We ran rev-vdW-DF2//r²SCAN+rVV10 on the reaction Hf* + 4 F* + CH3COOH(g) → Hf vacancy + HfF3(CH3COO)(g) + HF(g) at a top Hf atom (originally bonded to 6 F; already out on the surface, 6.3 Å from its lattice site) on F-covered monoclinic HfO2(-111), 18.3 F atoms/nm² (in a rebuilt form of the surface, 1.31 nm² cell) (remark: r2SCAN+rVV10 missed its lab check on which materials etch; the surface has many rebuilt forms, and lower ones may exist; the surface is metastable, as it has a lower form) and found that its overall reaction energy per removed atom is 2.15 eV.
We ran r²SCAN+rVV10//rev-vdW-DF2 on Al(CH2CHCH2)(C2H5)2* → Al(C2H5)2* + CH2CHCH2* on Al-terminated Ni2Al3(10-11) (remark: the same calculation in rev-vdW-DF2 missed its lab check) and found that its activation energy (Ea) relative to the adsorbed reactant state is 0.14 eV and its apparent activation energy relative to the gas-phase reactant is -2.33 eV.
When the reaction In(CH3)2* → InCH3* + CH3(g) (desorption of a radical) at a surface P atom on otherwise uncovered (110) surface of GaP (1.25 nm² cell) is calculated with rev-vdW-DF2//r²SCAN+rVV10 (remark: not checked against measurements), the desorption energy (E_des) is 2.16 eV.
We ran r²SCAN+rVV10 on rescaled r²SCAN geometries on F at an interstitial site in hexagonal N6 Ta5 in No. 193 (under 1 bar of F2, if no compound forms) (remark: not checked against measurements; the real crystal is probably full of vacancies, unlike this ideal one) and found that its log10 of the equilibrium concentration of dissolved F in atoms per host atom at 800 °C is -2.8.
When a periodically ordered alloy containing 1 Mo_Cu per 16 Cu lattice sites in Cu in No. 225 (neutral Cu15Mo cell of symmetry Im-3m, in tension along [110], other stresses relaxed) is calculated with r2SCAN (remark: run without spin, though a magnetic state lies lower at the highest stress), the volumetric strain at a tensile strain of 8.1% is 1.3 %, the volumetric strain at a tensile strain of 8.8% is 1.2 % and the volumetric strain at a tensile strain of 10% is 1.0 %.
We ran r²SCAN+rVV10 on the reaction OH* + tBuOH → OtBu* + H2O (surface group's replacement) on α-cristobalite SiO2(101) with 4.9 single silanols per nm² (1.63 nm² cell) and found that its energy of the slab's highest occupied state with respect to vacuum prior to reaction is -8.31 eV, its position of the initial slab's lowest empty electronic state relative to E_vac is -1.59 eV and its outward dipole change Δμ per cell (TS − initial surface) is 0.49 e Å.
When an ordered monolayer of the carboxylic acid C7H5F9O2 (R-COOH → RCOO* + ½ H2, R = 1H,1H,2H,2H-perfluorohexyl) on adsorbate-free W(110) surface (2.36 molecules per nm², 1 per cell) is calculated with optB88-vdW on rev-vdW-DF2 geometries (remark: not checked against measurements; noisy by about 0.05 eV), the bare-substrate work function is 5.06 eV.
When dissociation of adsorbed Al(N(CH3)2)2(EtCp) into Al(N(CH3)2)(EtCp) and N(CH3)2, both adsorbed, on Al/Co-terminated CoAl(110) is calculated with harmonic transition-state theory on rev-vdW-DF2 (remark: this method missed its lab check on barriers; an adsorbate's ring lies on the surface, and has nearly left its metal), the log₁₀ of the forward rate constant kf (s⁻¹) at 200 °C is 2.5, the log₁₀ of the forward rate constant kf (s⁻¹) at 300 °C is 4.2, the log₁₀ of the forward rate constant kf (s⁻¹) at 400 °C is 5.4 and the common logarithm of the rate constant of the back reaction in s⁻¹ per site, at 300 °C and unit coverages is 3.0.
When the aqueous cleavage of the Si-O bond of SiF-O at a corner of the prism Si6O9, on the edge between its two triangles, whose other corners bear H (a cluster model of SiO2) by water (3 further explicit waters, in pure water, associative path) is calculated with ωB97M-V/SMD//B3LYP-D4 (remark: this method missed its lab check), the effective activation Gibbs energy at 25 °C (maximum rise above the lowest preceding minimum, reactants included) is 60.0 kJ/mol and the log10 of the per-bond transition state theory rate in s⁻¹ at 25 °C in pure H2O is 2.3.
When the reaction of F⁻ with the SiH2(SiH2)5 ring in water breaking its SiH2-SiH2 Si-Si bond (cluster model of amorphous Si) (3 further explicit waters, etchant at 1 mol/L, associative path) is calculated with ωB97M-V/SMD//B3LYP-D4 (remark: this method missed its lab check), the contribution of the gas-phase electronic energy to Δ‡G at T = 25 °C is -50.0 kJ/mol, the implicit solvation contribution to the free energy barrier at 25 °C is 84.8 kJ/mol, the ΔZPVE term in ΔG‡ (25 °C) is -1.6 kJ/mol, the ΔH_therm contribution to ΔG‡(25 °C) is -2.5 kJ/mol and the entropic contribution (−TΔS‡) to the Gibbs free energy of activation at 25 °C is 61.7 kJ/mol.
We ran r2SCAN on an O atom (bonded to 2 Ga and 1 Zn; 3.87 Å from the defect) at an O vacancy (charge +2; the missing O was bonded to 3 Ga; nearest metals Ga at 1.9 Å, Ga at 2.1 Å, Ga at 2.4 Å, Ga at 3.3 Å and Ga at 3.3 Å) in amorphous InGaZnO_x (In/Ga/Zn molar ratio 1/3/2) (remark: such values missed their lab check; a learned potential made the glass; includes a lasting rearrangement of the glass) and found that its C_Q(¹⁷O) is 5.53 MHz and its EFG asymmetry parameter η is 0.42.
When an O atom (bonded to C and Hf, and to Al of the surface) of intact adsorbed Hf(MeCp)2Me(OMe) on amorphous Al2O3 with 7.2 OH per nm² (coverage 0.45 per nm²) is calculated with r²SCAN on r²SCAN+rVV10 geometries (remark: one small patch, and a learned potential made the glass; the surface is metastable, as it has a lower form; a bond of the surface opens), the Bader charge on O in the ground state is -1.33 e, the Bader charge on O in the core-hole state, including the charge of the hole is -0.77 e and the change in adsorbate Bader electron population from the ground state to the core-hole state (overestimates electron transfer) is 0.10.